1. Yb4Rh7As6 in Im-3m: r2SCAN E_f -1.00 eV/atom
2. Rb2ErPuTe4 in P2/m: r2SCAN+rVV10 E_f -1.54 eV/atom
3. Sr2Pt3ZnSi4 in P-4m2: r2SCAN E_f -0.84 eV/atom
4. Sr4PS2Cl in I4/mmm: r2SCAN+rVV10 E_f -2.23 eV/atom
5. La2MnCrO6 in P21/c: r2SCAN+U E_f -3.08 eV/atom
6. Ti4VPd in C2/m: r2SCAN E_f -0.24 eV/atom
7. Na3Li3HgBr8 in R-3m: r2SCAN+rVV10 E_f -1.51 eV/atom
8. Sc8Ge3AsTe4 in R-3m: r2SCAN E_f -1.28 eV/atom
9. Ca2Au6Ge in Fm-3m: r2SCAN E_f -0.48 eV/atom
10. Ta3NbV4O20 in Pm: r2SCAN E_f -2.81 eV/atom
11. NdNiB5O10 in P21/c: r2SCAN+U E_f -2.74 eV/atom
12. Hf2ZrAg in P4/mmm: r2SCAN E_f -0.02 eV/atom
13. Mg3PtAu in Fmmm: r2SCAN E_f -0.65 eV/atom
14. CdHfBr6 in P-31c: r2SCAN+rVV10 E_f -1.38 eV/atom
15. C18H14BrNO2S in P-1: r2SCAN+rVV10 E_f -0.08 eV/atom
16. C16H18FN in C2: r2SCAN+rVV10 E_f -0.07 eV/atom
17. Pt3Cu5 in C2/m: r2SCAN E_f -0.15 eV/atom
18. CaGeTe2 in R-3m: r2SCAN+rVV10 E_f -0.90 eV/atom
19. Cr2Os3Ir3 in Pm: r2SCAN E_f -0.10 eV/atom
20. TlAgNpCl6 in P-31c: r2SCAN+rVV10 E_f -1.64 eV/atom
21. CrWF6 in R-3: r2SCAN+U E_f -2.78 eV/atom
22. MnInTaO6 in P42nm: r2SCAN+U E_f -2.37 eV/atom
23. IrPTe in Pca21: r2SCAN E_f -0.58 eV/atom
24. PaCoGeH in P-6m2: r2SCAN E_f -0.58 eV/atom
25. La4Co3In16 in P4/mmm: r2SCAN E_f -0.39 eV/atom
26. La3As2Te in Immm: r2SCAN+rVV10 E_f -1.88 eV/atom
27. Mg7Pd2In2 in Immm: r2SCAN E_f -0.33 eV/atom
28. TiW in Cmmm: r2SCAN E_f -0.01 eV/atom
29. Rb7Au5H2 in Immm: r2SCAN E_f -0.25 eV/atom
30. La2Rh2GeSi in P4mm: r2SCAN E_f -0.96 eV/atom
31. Tl2CeSe3 in C2/m: r2SCAN+rVV10 E_f -1.18 eV/atom
32. Mn4FeZnN2 in P-6m2: r2SCAN E_f -0.28 eV/atom